Zr3Mo2Si3 (P63/mcm) (on the lattice of Zr3Ti2Si3) was studied in revTPSS, where its DOS near E_F (about ±0.4 eV) equals 0.570 states/eV per atom.

H2MnFeO4 (Pmc21) (at 2 GPa) was studied in SCAN, where its DOS near E_F (about ±0.4 eV) equals 0.206 states/eV per atom, its spin polarization near the Fermi level equals -100 % and its largest atomic spin magnetic moment equals 3.990 Bohr magnetons.

Within LDA (VWN), TaPt₃S₆Se₂ (P2/m) (remark: doubtful) is found to have a DOS near E_F (about ±0.4 eV) of 0.339 states/eV per atom.

Within PBEsol, Hf₅TaCN₅ (P3m1) (pressure: 8 GPa) is found to have a DOS near E_F (about ±0.4 eV) of 0.283 states/eV per atom.

Ru₂Ir₂Cu₃Al₇ (P4mm) (+2.4% biaxial strain in (100), no Poisson relaxation) was studied in PBE, where its DOS near E_F (about ±0.4 eV) equals 0.289 states/eV per atom and its average in-plane stress (tensile positive) equals 7.787 GPa.

Pb₃HfNb₂O₉ (P4/mmm) was studied in PBE, where its DOS near E_F (about ±0.4 eV) equals 0.296 states/eV per atom.

Within PBEsol, Ge₆Si₅C (P3m1) ((112̄0)-plane biaxial strain: -2.4%) is found to have a DOS near E_F (about ±0.4 eV) of 0.099 states/eV per atom, a strain energy of 14.17 meV per atom and an average in-plane stress (tensile positive) of -4.838 GPa.

Ba3EuSi8 (Cmmm) was studied in PW91, where its DOS near E_F (about ±0.4 eV) equals 0.680 states/eV per atom, its spin polarization near the Fermi level equals 22.63 % and its largest atomic spin magnetic moment equals 6.698 Bohr magnetons.